DFT results

[LDA] monoclinic SbTe3Se2 (space group Pm) (remark: doubtful: the cell and its end members may not have kept one structure): excess enthalpy over a mechanical mixture of P2/m SbTe5 and P2/m SbSe5 = -16.41 meV per atom